DFT results

* alpha-WSi₂, point defect Hᵢ⁰, 27-atom supercell: DFT (PBEsol) D(E) averaged from about 0.4 eV below to about 0.4 eV above E_F 0.148 states/eV per atom